Simulation summary

We ran DFT (LDA) on CaCd2 (I4/mmm) and found that its formation enthalpy is -0.31 eV per atom.
We ran revPBE on ordered Al0.5Ga0.5N (R-3m) and found that its formation enthalpy is -0.60 eV per atom.
We ran DFT-PBE on Li4YSbO6 (C2) and found that its formation enthalpy is -2.14 eV per atom.
When RuNiCo2 (R3m) is calculated with MACE-MPA-0 (machine-learned potential), the formation enthalpy is 0.14 eV per atom.
When NbWTe4 (P-6m2) is calculated with optB88-vdW, the formation enthalpy is -0.26 eV per atom.
We ran DFT-PBEsol on CdHgZnSe3 (Imm2) and found that its formation enthalpy is -0.46 eV per atom.
When ordered Sn0.5Si0.5O2 (I-4) is calculated with MACE-MPA-0+D3(BJ) (machine-learned potential), the formation enthalpy is -2.23 eV per atom.
We ran DFT-PBEsol on NaGa2 (I4/mmm) and found that its formation enthalpy is -0.05 eV per atom.
We ran DFT (r2SCAN) on HfSi3C2Ge2 (Pm) (remark: doubtful: it includes the strain energy of another functional's geometry) and found that its formation enthalpy is 0.01 eV per atom.
When Hf4Zr2C3N3 (Cm) is calculated with RPBE (remark: doubtful: it includes the strain energy of another functional's geometry), the formation enthalpy is -1.42 eV per atom.
When W2CSi (R-3m) is calculated with DFT-PBEsol, the formation enthalpy is 0.04 eV per atom.
We ran SCAN on La3Ti2AlO9 (P-3m1) (remark: doubtful: it includes the strain energy of another functional's geometry) and found that its formation enthalpy is -3.60 eV per atom.
We ran DFT-PBE on lead iron tantalate (Pmm2) (remark: not the ground state; doubtful: it includes the strain energy of another functional's geometry) and found that its formation enthalpy is -1.77 eV per atom.
When Hf4ZnPbC2 (P-6m2) is calculated with MACE-MPA-0 (machine-learned potential), the formation enthalpy is -0.65 eV per atom.
When Pb4TiRuTa2O12 (I4/mmm) is calculated with optB86b-vdW (remark: doubtful: it includes the strain energy of another functional's geometry), the formation enthalpy is -2.20 eV per atom.
We ran PET-OMat-S (machine-learned potential) on Ga2Al2N3As (P3m1) and found that its formation enthalpy is -0.61 eV per atom.